Calculated properties

Crystal & Symmetry & System & Theory & Remark & Result \\
\hline
a-InGaZnO4 functionalized with OH at 6.9 groups/nm² & - & O atom (in C3H7AlO; bonded to C and Al, and to Ga of the surface) of the adsorbed product of the step O-H* + O-AlMe(OiPr)* → (O)2Al(OiPr)* + CH4 (earlier: AlMe2(OiPr) monomer binds at O-H and loses Me as CH4), surface concentration Γ = 0.86 nm⁻² & r2SCAN ΔSCF on r2SCAN+rVV10 geometries & its lab check passed, but had no case like this; one small patch, and a learned potential made the glass; the surface is metastable, as it has a lower form; the product may have lower forms & E_B(O 1s) (adsorbate-free surface E_vac = 0, calibrated to one experimental line) 536.96 eV; E_B(O 1s) − E_B(substrate O 1s) 2.41 eV; O 1s core-level shift excluding final-state screening, relative to the same line of the substrate 1.20 eV; final-state contribution to the O 1s core-level shift relative to the substrate peak 1.21 eV \\
the transition state for diffusion of H into the W(110) surface & - & the most weakly bound atom of an adsorbed layer of 10.5 H atoms/nm² (6 per cell), with the others left on the surface, between its most stable site up to 2.15 Å deep and that 2.15 to 4.3 Å deep & rev-vdW-DF2 & - & greatest distance moved by a host atom under the combined influence of the cell's H atoms 0.11 Å \\
amorphous Al2O3 on amorphous In3GaZn2O8 & - & added Al atom (bonded to 6 O at 1.84 to 2.23 Å; 6.5 Å into the amorphous In3GaZn2O8 from the interface) at Al on In's site with added H (charge +1; 6.9 Å into the amorphous In3GaZn2O8 from the interface) in a stack & HSE06 hybrid DFT & one small model of the interface & ground-state intrinsic atomic orbital charge q_IAO of Al 1.17 e \\
amorphous Al2O3 on an amorphous InGa3Zn2O8 substrate & - & interstitial O (charge 0; 0.9 Å into the amorphous InGa3Zn2O8 from the interface; nearest its centre are O at 0.0 Å, O at 1.5 Å and Al at 1.9 Å) in a stack & PBEsol on HSE06 geometries & atoms' shifts narrowly missed their lab check; one small model of the interface & defect-induced initial-state O 1s binding-energy shift for one atom 3.1 Å from the defect center (lower-valued of 2 site types at that distance) -0.12 eV; initial-state O 1s core-electron binding energy shift (ΔCEBE) induced by the defect on one atom lying 3.1 Å from its centre, the higher in value of 2 classes at that radius 0.15 eV; initial-state O 1s binding energy shift due to the defect, for a single atom 3.4 Å from the defect centre -0.20 eV \\
Ge(110), with one H on each top Ge atom & - & etch step (*Ge)(*GeH)2GeCl + Cl2(g) → (*Ge)(*GeH)GeCl2 + *GeHCl (Cl2 breaking the Ge-Ge chain bond), 1.36 nm² cell & r2SCAN+rVV10 & not checked against measurements & energy change on forming the product from the separated reactants at the most favourable site identified -1.23 eV \\
Al on Ga's site near the interface of amorphous Al2O3 on amorphous InGaZnO4 & - & 0.3 Å into the amorphous InGaZnO4 from interface 2, at a site bonded to 5 O & HSE06 hybrid DFT & one site in one model; involves a charge at which the stack's own anions bond to each other; not converged with the cell's size; this method missed its lab check & E_t − E_v (+2/0), a-InGaZnO4 1.48 eV; E_CBM(a-InGaZnO4) − ε(+2/0) 1.14 eV; E_t − E_v (+2/0), a-Al2O3 1.36 eV; E_CBM(a-Al2O3) − ε(+2/0) 4.08 eV \\
clean (10-10) surface of GaN & - & F atom (bonded to Xe, and to Ga of the surface) of intact adsorbed XeF2, surface concentration Γ = 1.01 nm⁻² & PBEsol ΔSCF on r2SCAN+rVV10 geometries & its lab check passed, but had no case like this; at best metastable, as a reacted form is lower; less sure, as electrons probably drifted into a level that the hole pulls down & E_B(F 1s) (adsorbate-free surface E_vac = 0, calibrated to one experimental line) 689.61 eV \\
a-InGaZnO (In:Ga:Zn = 1:4:1) & - & O atom (bonded to 1 In and 2 Ga; 3.55 Å from the defect) at interstitial H (charge -1; as H on metal; nearest metals Ga at 1.6 Å, Ga at 1.6 Å, Ga at 2.5 Å, Ga at 3.1 Å and Ga at 3.3 Å) & LAK on r2SCAN geometries & such values missed their lab check; a learned potential made the glass; usually not the lowest form at this charge; includes a lasting rearrangement of the glass & ¹⁷O QCC (C_Q) 5.13 MHz \\
reaction AlH3(N(CH3)3)* → AlH2(N(CH3)3)* + H* on Al/Ir-terminated IrAl(110) precovered with 2.9 CH2CHCH2 per nm² & - & A = 1.02 nm² & harmonic transition-state theory on optB88-vdW//rev-vdW-DF2 & the same calculation in rev-vdW-DF2 missed its lab check on clean surfaces' barriers; only an estimate, as no saddle converged; may be too fast, as any rise to the separated fragments isn't counted & log10 of the reactive sticking probability at 300 °C, assuming no blocking by the layer 0.0 \\
hexagonal boron nitride & - & O–O defect pair (O_N–O_N), at the measured lattice, charge +1, spin 1/2, about Cs symmetry, nucleus: N with 3 B at 1.43 to 1.48 Å, 2.9 Å from the atom with the most spin & PBEsol on HSE06 geometries & - & isotropic part of the nitrogen-14 hyperfine tensor 1.86 MHz; nitrogen-14 anisotropic hyperfine parameter (A∥ − a)/2 0.22 MHz; ¹⁴N nuclear quadrupole coupling constant -0.26 MHz; atomic spin population (Voronoi partitioning) 0.004 electrons \\
water-induced Si–Si bond scission in the SiF3-SiH2F cluster model of silicon in aqueous solution & - & in neat water with 3 additional explicit waters, associative route & ωB97M-V/SMD//B3LYP-D4 & this method missed its lab check & gas-phase electronic component of the free-energy barrier at 25 °C 76.5 kJ/mol; continuum solvation contribution to the Gibbs energy of activation at 25 °C -43.2 kJ/mol; zero-point energy contribution to the Gibbs free energy of activation at 25 °C 1.9 kJ/mol; ΔH‡_thermal (25 °C, excl. ZPE) -0.9 kJ/mol; entropic component of the activation free energy (−TΔS, 25 °C) 45.5 kJ/mol \\
zirconium trialuminide & #139 & unsupported (110) film with a thickness of 0.42 nm, made, D0₂₃, 3 atomic layers, symmetric Al termination & r2SCAN meta-GGA & partly reconstructed from the ideal cut & electronic density of states at the Fermi energy, N(E_F) 0.372 states/(eV atom) \\
m-hafnium oxide & - & C–In defect pair (C_O–In_Hf), most favourable atomic arrangement for each defect charge & r2SCAN meta-GGA & the pair may not be bound; not checked against measurements & relaxation volume in charge state -3 with the Fermi level at the valence band maximum 17.2 Å^3; charge-state -3 relaxation volume, Fermi level pinned to the conduction band edge 14.6 Å^3; change in formation energy per unit tensile biaxial strain in the (001) plane for charge state -3 with the Fermi level at the valence band maximum -255 meV/%; linear coefficient of E_f(ε) for uniaxial stress in the [100] direction, ε > 0 in tension, charge state -3, ε_F at the VBM -221 meV/% \\
La2O3 (amorphous) & - & reaction La-O + NH3 → La-NH2 + H-O of one molecule with one La-O bond, mean value for 3 representative bonds & r2SCAN on r2SCAN+rVV10 geometries & the same calculation in r2SCAN+rVV10 missed its lab check on reaction energies; a learned potential made the glass; the search is unsure in glasses with a metal; at some sites the attacked bond doesn't fully break; at some sites it includes a lasting rearrangement of the glass & ΔE_r with respect to the isolated gas molecule and the empty glass host (exothermic if < 0) 0.53 eV \\
gas-phase dissociative electron attachment e⁻ + BMe2(dmae) → BMe(dmae)⁻ (rearranged) + CH3 & - & dmae: 2-dimethylaminoethoxo & PBE0-D3(BJ)//ωB97X-D3(BJ) & not checked against measurements & reaction threshold energy from thermochemistry at 0 K 4.35 eV \\
wurtzite zinc oxide & #186 & Ag–N defect pair (Ag_Zn–N_O), charge +2, spin 1, about Cs symmetry, nucleus: N with 1 O at 1.26 Å, 1 Zn at 2.05 Å and 1 Ag at 2.13 Å, part of the defect and with the most spin & PBEsol on HSE06 geometries & - & isotropic part of the nitrogen-14 hyperfine tensor 12.5 MHz; nitrogen-14 anisotropic hyperfine parameter (A∥ − a)/2 -13.2 MHz; ¹⁴N nuclear quadrupole coupling constant 2.12 MHz; atomic spin population (Voronoi partitioning) 0.933 electrons \\
the reaction ScCp2Cl* + SiCl3* → ScCp2* + SiCl4* on Sc/Si-terminated ScSi(010) (axes c < a < b) & - & - & rev-vdW-DF2 & this method missed its lab check; the path's real top is probably higher; only an estimate, as no saddle converged; a reactant or product has no intact minimum & E_act vs. separately adsorbed reactants 1.65 eV \\
excess oxygen atom in a-Ru80P20 & - & in one simulation cell, at the energetically most favorable site, 1.97, 2.01, 2.01 and 2.04 Å from neighboring Ru atoms & r2SCAN meta-GGA & a learned potential made the glass & O vibrational frequency (frozen host, lowest of three modes) 471 cm-1; O vibrational frequency (host atoms fixed, middle of three modes) 520 cm-1; ν_max of the three O modes (host fixed) 588 cm-1 \\
α-Al2O3(0001) (hydroxylated, bridging OH: 15.3 nm⁻²) & - & band of the O-H stretch of weakly hydrogen-bonded OH bonded to two Al (2 modes per cell) at the reacting site before the step O-H* + (O)2MoF4* → (O)3MoF3* + HF (earlier: MoF6 binds at O-H and loses F as HF, then the grafted group loses F as HF to another O-H), simulation cell of 1.4 nm² & DFT (PBEsol) & not checked against measurements; rough, from few k-points & total in-plane IR intensity per cell (both components added) 28 km/mol \\
R3m γ-InSe with 2% N_Se (N concentration 3.4×10²⁰ cm⁻³) & - & bulk layered crystal, periodic neutral dopants, site beside 3 In (lower half of its layer, along z), undoped r2SCAN+rVV10 lattice, site symmetry 3m, no SOC & r2SCAN on r2SCAN+rVV10 geometries & not checked against measurements; another form is close in energy, and other methods may prefer it; its carriers are neither clearly free nor bound; the valence band edge is ill-defined & doping-induced shift of the lowest level of the split valence band edge (minority spin) -0.229 eV; minority-spin spectral weight of the lowest VBM sublevel 42 %; ΔE on doping, 2nd-lowest split VBM level (minority spin) 0.228 eV; host VBM character of the second-lowest VBM-derived minority-spin level 56 % \\
added Nb atom in a-Ti38B25N37 & - & largest interstitial voids as initial sites, relaxed, arithmetic mean over sites & r2SCAN meta-GGA & not checked against measurements; a learned potential made the glass; the glass settled further at some sites & formation energy in the Nb-rich limit (bulk Nb reference) -0.45 eV \\
Al_In-H complex near the a-HfO2/a-In2O3 interface & - & in the amorphous In2O3, 3.0 Å away from interface 1 & r2SCAN meta-GGA & one site in one model; a metastable level in HSE06; the glass itself may hold the carrier; involves a charge at which the stack's own anions bond to each other; its depth differs with its charge; the same calculation in HSE06 missed its lab check & E_t − E_v (+3/+2), a-In2O3 1.06 eV \\
Mo2C & Pbcn & Cl trapped at a vacancy of C & PBEsol on rescaled r2SCAN geometries & not checked against measurements; the lowest interstitial has a host atom off its site, which may take a high barrier to reach; in the undisturbed crystal it would dissolve less, bind to vacancies more strongly and perhaps move faster & log10 of the vacancy concentration per host atom required to trap 50% of the Cl at 100 °C -21.9; log10 of the vacancy concentration per host atom required to trap 50% of the Cl at 400 °C -12.2; log10 of the vacancy concentration per host atom required to trap 50% of the Cl at 800 °C -7.8 \\
individual Ga atom on an uncovered MgO(100) substrate & - & - & DFT (PBEsol) & the same calculation in r2SCAN+rVV10 missed its lab check on barriers & hopping barrier along the easiest diffusion direction 0.071 eV \\